[PBE] MgO3Zn2 (space group Cmc21), N_{O} defect (site 2 of 3), 8.33% N doping: lattice constant a = 3.294 Å, lattice constant b = 17.16 Å, lattice constant c = 5.227 Å, mean distance from the doped site to its 4 nearest neighbours = 1.996 Å, change in volume per atom = 0.279 %
[r2SCAN] AuCo(110) surface (space group P4/mmm), 5.9 Å thick film: density of states within about 0.2 eV of the Fermi level = 0.657 states/eV per atom, spin polarisation near the Fermi level = -52.02 %, largest spin moment on one atom = 2.081 μB
[PBE] GeSi3 (space group R3m), under +4.5% of biaxial strain in the (0001) plane ({111} on the underlying cubic axes): lattice constant a = 4.096 Å, lattice constant c = 18.89 Å
[PBE+D3(BJ)] β-Si3N4 (space group P63/m), (0001) surface, 7.3 Å film: ionization energy = 5.90 eV
[PBE] H2Sr, (001)-oriented slab, around 14 Å in thickness: electron affinity = 1.21 eV
[r²SCAN+D3(BJ)] Be2Na2O3(001) surface (space group P21/c), 7.4 Å thick film: calculated smallest direct gap = 3.752 eV
[LDA] AsINi2(11-20) surface (space group P-6m2), 7.5 Å thick film: calculated band gap = 0.00 eV
[PBEsol] FeCoB (space group Fmmm), (110) surface, 5.3 Å film: density of states within about 0.2 eV of the Fermi level = 0.898 states/eV per atom, spin polarisation near the Fermi level = -42.59 %, largest spin moment on one atom = 2.542 μB
[PBE] ZnCdCu2F8 (space group I422): energy of formation = -1.82 eV/atom
[SevenNet-l3i5 (machine-learned potential)] AuSb2 (space group Pa-3), Pt substituting for Au, 1 in 8: substitution energy = -1.26 eV
[PBEsol] CoCuNi(11-20) surface (space group P3m1), 4.9 Å thick film: surface energy = 2.50 J/m2
[HSE06@PBE] CdHg2S8Zn5 (space group Pm): calculated band gap = 2.11 eV